First-principles data

Calculations on an O atom (bonded to 1 In, 1 Ga and 1 Zn; 3.73 Å from the defect) at interstitial H (charge -1; as a hydroxyl; nearest metals Zn at 2.6 Å, In at 2.6 Å, In at 2.7 Å, Ga at 3.0 Å and Ga at 3.1 Å) in non-crystalline In–Ga–Zn oxide with [In]:[Ga]:[Zn] = 1:3:2 with DFT (r2SCAN) (remark: such values missed their lab check; a learned potential made the glass; metals trap two of the electrons, and in HSE06 such forms are almost never as stable as charge +1) yield a ¹⁷O QCC (C_Q) of 5.23 MHz and an electric field gradient asymmetry parameter of 0.25.